## CuWMoAl [F-43m, #216]
GGA-PBE results
bulk modulus K: 192 GPa